Calculated properties

- hexagonal PbSr2 (P6_3/mmc, no. 194): HSE06 net magnetic moment μ 0.00 μB/atom
- monoclinic VSn3Zn5N9 (P2_1, no. 4): Meep, on r²SCAN with the gap of HSE06 193 nm extinction ratio as a wire-grid polarizer 36.3 dB, WGP transmittance at 193 nm 26 %
- orthorhombic AlTiMg2B8 (Pmmm, no. 47): r²SCAN net magnetic moment μ 0.00 μB/atom
- orthorhombic Ti3Zr (Pmmn, no. 59): r²SCAN modulus of rigidity (G) 45 GPa, elastic modulus (E) 118 GPa
- monoclinic MoFePb2O6 (C2/m, no. 12): r²SCAN+U enthalpy of formation -1.64 eV/atom
- orthorhombic thionyl difluoride (Pca2_1, no. 29), (1 1 0) surface plane: r²SCAN+rVV10 specific surface energy 0.11 J m⁻²
- tetragonal Nb5SiSb2 (I4/mcm, no. 140): r²SCAN+rVV10 bulk elastic modulus 182 GPa
- monoclinic Ru4Ag3Te8SBr (P2_1, no. 4): Meep, on r²SCAN+rVV10 with the gap of HSE06 365 nm extinction ratio as a wire-grid polarizer 48.6 dB, WGP transmittance at 365 nm 60 %
- cubic AlPtGe (F-43m, no. 216), spin-orbit: if heavy: the Boltzmann equation for a metal (on r²SCAN's electron-phonon coupling, with PBEsol's spin-orbit correction) r2SCAN electron-phonon resistivity at 300 K, SOC-corrected where applicable 13.91 μΩ cm, lowest principal value of ρ_e-ph at 300 K from r2SCAN with any correction for spin-orbit interaction 13.91 μΩ cm, ρ_max/ρ_min over directions (r2SCAN, SOC-corrected where applicable) 1.00, r2SCAN electron mean free path at 300 K, including any spin-orbit correction 9.1 nm, Drude relaxation time at 300 K (r2SCAN, with any spin-orbit correction) 8.8 fs, r2SCAN square-wire resistivity ρ (w = 8 nm, T = 300 K, any SOC correction included) 24.9 μΩ cm
- rhombohedral Ti8Hg6PbSrO24 (R-3, no. 148): r²SCAN crystallographic density D_x 8.07 g/cm3, energy relative to the most stable decomposition products 44 meV atom⁻¹, cohesive energy of the solid 5.14 eV/atom
- ZnGaAlGeAs4 (I-4), wavelength: 630, thickness: 500, diameter: 5, bias: 0, gap: HSE06, bands: semilocal: AMSET (on r²SCAN's bands) electron mobility in the photodiode 1182.2 cm²/Vs, photodiode hole mobility μ_h 354.0 cm²/Vs
- triclinic BiAsO3 (P-1, no. 2): DD-RSH-CAM with spin-orbit coupling calculated DD-RSH-CAM minimum direct gap minus fundamental gap 0.40 eV
- Cr4Ti5GeO18 (P1): HSEsol calculated band gap 3.11 eV
- rhombohedral Zr2S3 (R-3m, no. 166): G0W0 from r²SCAN inelastic lifetime τ of 2 eV electrons in the G0W0 approximation 3.8 fs, G₀W₀ IMFP for 2 eV electrons 1.1 nm, G₀W₀ IMFP for 5 eV electrons 0.5 nm, quasihole lifetime at 2 eV from one-shot GW 18.0 fs, inelastic mean free path (IMFP) of 2 eV holes from G₀W₀ 5.4 nm
- TiNb2Cu (P4/nmm), (108) surface: r²SCAN vacuum work function 4.39 eV
- monoclinic Mn3CoN4 (C2/m, no. 12): r²SCAN crystallographic density D_x 6.61 g/cm3, energy relative to the most stable decomposition products 54 meV atom⁻¹, cohesive energy of the solid 4.58 eV/atom, total density of states (TDOS) at E_F 0.25 per eV per atom
- Li6BiTe2 (P-3m1), (0001) surface: r²SCAN+D4 vacuum work function 3.82 eV
- hexagonal Nb4CAs3 (P6_3/mmc, no. 194), spin-orbit: if heavy: anisotropic Eliashberg theory in r²SCAN anisotropic Eliashberg Tc with the r2SCAN functional (incl. SOC correction, if any) 0.0 K
- ZrNb3N3 (Pm-3m): PBEsol net magnetic moment μ 0.00 μB/atom
- C40 vanadium disilicide, (21-31) surface plane: r²SCAN specific surface energy 2.22 J m⁻²
- tetragonal ZnLaSbO (P4/nmm, no. 129): HSE06 calculated min. direct gap 0.61 eV, crystallographic density D_x 6.61 g/cm3, energy relative to the most stable decomposition products -68 meV atom⁻¹
- SrLa2ThB4O12 (P-1), temperature: 300: Boltzmann equation in PET-MAD, on a structure that the potential relaxed and DFT didn't ratio of coherences' conductivity κ_C to total lattice thermal conductivity at 300 K (Boltzmann equation, machine-learned force field) 57.45 %, 4ph share of the total scattering rate of heat-carrying phonons at 300 K (phonon BTE with an ML potential) 18.1 %, phonon mean free path at which the normalized cumulative κ_L reaches 0.5 (BTE with an MLFF, T = 300 K) 2.0 nm, MLIP lattice thermal conductivity in the a direction at 300 K from the phonon BTE 1.02 W m⁻¹ K⁻¹, MLIP-based phonon thermal conductivity in the b direction at 300 K from Boltzmann transport theory 0.82 W m⁻¹ K⁻¹, κ_L along c at 300 K (MLIP-BTE) 0.99 W m⁻¹ K⁻¹
- BaSr5O6 (C2/m): r²SCAN modulus of rigidity (G) 54 GPa, elastic modulus (E) 135 GPa
- orthorhombic Al3Fe6MnV2 (Immm, no. 71), (1 0 0) surface plane: r²SCAN vacuum work function 4.67 eV
- Mg14CdZnO16 (P4/mmm), (110) surface: r²SCAN specific surface energy 2.02 J m⁻²
- BaCa4Se5 (R-3m): r²SCAN+rVV10 modulus of rigidity (G) 33 GPa, elastic modulus (E) 81 GPa
- fergusonite gadolinium orthoniobate: r²SCAN Λ_50 at 300 K (phonon BTE, r2SCAN) 18.9 nm, fractional four-phonon contribution to the inverse lifetime of heat-carrying phonons at 300 K from Boltzmann transport theory at the r2SCAN level 8.8 %
- orthorhombic In2GeTe3 (Immm, no. 71): r²SCAN principal plasma energy ratio ħω_p,mid/ħω_p,max 0.79, α_sol (flat surface) 40 %, T_vis (daylight, 10 nm thick film) 14 %, −ε_1/ε_2 at 633 nm 0.00, reflectance R at λ = 633 nm 58 %, polarised reflectance contrast ΔR at 633 nm 6 points
- orthorhombic ZrHf2N4 (Cmcm, no. 63): phonons at Γ and the response to a field (r²SCAN) AMSET input static dielectric constant ε_0 59.2, effective polar optical phonon energy 60 meV
- orthorhombic GaLiB2O5 (Ima2, no. 46): r²SCAN, of the electrons alone, at long wavelengths optical birefringence 0.060, index of refraction (n) 1.766
- elpasolite CrKCs2F6: r²SCAN proportion of the positive part of the thermal expansion coefficient α at 300 K cancelled by phonons with Grüneisen parameter γ < 0, from the r2SCAN functional 0.00 %, thermal pressure coefficient αK_T in the Dulong–Petit limit from r2SCAN 3.31 MPa/K
- monoclinic NdO2H2F (P2_1/m, no. 11): r²SCAN+rVV10 (remark: 4f moments left out) net magnetic moment μ 0.00 μB/atom